First-principles data

r²SCAN predicts that silver interstitial in amorphous Ni<sub>50</sub>Zr<sub>50</sub> (relaxed from the largest voids, site-averaged) (remark: a learned potential made the glass) has a q<sub>Bader</sub>(Ag) at the lowest-barrier saddle point of -0.92 e, a Bader volume of Ag at the saddle point of the lowest-barrier hop of 21.1 Å3, a m_Ag at the transition state (TS) of the lowest-barrier hop of 0 Bohr magnetons and a minimum Ag–neighbour separation at the saddle point of the most facile hop of 2.55 angstrom. r²SCAN gives silver interstitial in amorphous Zr<sub>2</sub>Al<sub>2</sub>O<sub>7</sub> (in the +2 charge state, mean over the most stable site of each cell) (remark: a learned potential made the glass) a Bader partial charge of silver of 0.92 e and a net magnetic moment (spin) of 1 Bohr magnetons. r²SCAN gives a substitutional Ag impurity at the Os site (AgOs) in AlOs (No. 221) a partial charge on silver from Bader analysis of -0.92 e, a local magnetic moment on Ag of 0 Bohr magnetons, an Ω<sub>rel</sub> of 3.4 Å3, a minimum Ag-Al distance of 2.68 angstrom and a minimum Ag-Os distance of 2.99 angstrom. r²SCAN predicts that amorphous SiO<sub>2</sub> with one OH group to six Si, containing one interstitial Ag atom (0 charge state, average over supercells) (remark: the glass is a bond-switching model) has a Bader charge on the silver (Ag) atom before migration of 0.12 e, a total magnetisation at the starting point of the migration path of 1 Bohr magnetons, a first-neighbor distance of Ag at the starting point of the migration path of 3.05 angstrom and a distortion energy of the amorphous matrix in the initial state of migration of 0.00 eV.